DFT results

- Ba1 Ca1 Cu1 La2 in P4/mmm, #123: LAK (remark: doubtful: it includes the strain energy of another functional's geometry) E_form 0.07 eV atom⁻¹
- Nb1 Si1 in Cmcm, #63: rSCAN mean density of states in a window of roughly ±0.2 eV centred on E_F 0.512 states/eV per atom, mean carrier speed at the Fermi energy 5.434 10⁵ m/s
- Cu2 Pd1 Sn2 in P-6m2, #187: r2SCAN volume 18.0 Å3/atom
- Ag1 Ni4 Sc1 in F-43m, #216: r2SCAN volume 12.9 Å3/atom
- Au1 Bi3 Cu2 Sr6 in Immm, #71, in the Ca6Cu2AuBi3 lattice: BEEF-vdW (remark: doubtful: the gap is so narrow that the bands may be crossed or inverted) computed energy gap 0.11 eV
- ordered Cd0.8Zn0.2Se0.2Te0.8 in R3m, #160: PBEsol hole effective mass m_h* harmonically averaged over directions 0.137 m0, arithmetic mean of the Voigt and Reuss shear moduli 15.60 GPa, Hill-averaged Young's modulus 41.87 GPa, second-order elastic constant C11 68.32 GPa, second-order elastic constant C12 32.91 GPa
- gamma-TiCu in P4/nmm, #129, biaxial ε_∥ = -3%, (110) plane: HSE06 (remark: without LO-TO splitting) highest optical phonon frequency at Γ 341 cm-1
- TiMoCu in P4/nmm: PBEsol ρ(300 K) 12.5 μΩ·cm
- ordered AgIn0.5Al0.5SSe in P1, #1: HISS lowest zone-center optical phonon frequency (negative if imaginary) 38.76 cm-1
- In1 Mg2 Na1 Se4 in Cm, #8: PBEsol m_e* 0.17 m0
- ordered In0.5Ga0.5BAs2 in Amm2, #38: AM05 E_form 0.12 eV atom⁻¹
- AgCNS in R3m, +1.5% uniaxial strain along [1-100]: MACE-MPA-0 (machine-learned potential) E_strain -0.718 meV per atom, uniaxial normal stress (compression negative) -0.078 GPa
- Al3 Mn1 in Pm-3m, #221, at p = 12 GPa: HSE06 computed energy gap 0.00 eV [measured: Al3 Mn1 (phase not stated) at ambient pressure: band gap = 0 eV (metallic, no gap)]
- Ir1 Mg1 Pt1 Ti1 in I-4m2, #119: MACE-MPA-0 (machine-learned potential) volume 15.2 Å3/atom
- Au1 Pd2 Zn3 in P4/mmm, #123, biaxial ε_∥ = +0.5%, (001) plane: HSE06 mean density of states in a window of roughly ±0.2 eV centred on E_F 0.213 states/eV per atom, E_strain 0.422 meV per atom, avg. in-plane stress (+ = tension) 0.657 GPa
- Cd1 Sb4 Se1 Tl4 in R3m, #160: r2SCAN lattice parameter a 4.684 Å, cell length c 56.68 Å, mass density 6.919 g cm⁻³, average distance from each atom to its closest neighbor 2.836 Å
- Au1 In1 Sn2 in P4mm, #99: PET-OMAD-S (machine-learned potential) E_form -0.06 eV atom⁻¹
- Ca1 F6 Ge1 in R-3, #148: PBE0 computed minimum direct band gap 9.806 eV
- Ti1 V1 in Pm-3m, #221: HSE06 (remark: not the ground state; doubtful) mean density of states in a window of roughly ±0.2 eV centred on E_F 1.696 states/eV per atom, mean carrier speed at the Fermi energy 3.925 10⁵ m/s
- ordered Zn0.25Hg0.75Se0.25Te0.75 in R3m, #160: PBEsol lowest zone-center optical phonon frequency (negative if imaginary) 17.76 cm-1
- W5Ru3 in Pm: MACE-MPA-0 (machine-learned potential) E_form 0.16 eV atom⁻¹
- Sn1 V5 in Cmmm, #65: r2SCAN mean density of states in a window of roughly ±0.2 eV centred on E_F 0.864 states/eV per atom, isotropically averaged Drude plasma energy 2.989 eV, orientationally averaged ρλ figure of merit 14.68 10⁻¹⁶ Ω m²
- CsKTe in P42/mmc: MACE-MPA-0 (machine-learned potential) second-order elastic constant C44 1.08 GPa, ν (Hill average) 0.397, longitudinal wave speed c_L in a polycrystal 2.227 km/s, speed of sound (shear waves, polycrystal) 0.920 km/s, elastic-constant Debye temperature T_D 82.24 K
- Nb3 Ru1 in Fm-3m, #225: PET-OMAD-S (machine-learned potential) (remark: without LO-TO splitting) highest optical phonon frequency at Γ 225 cm-1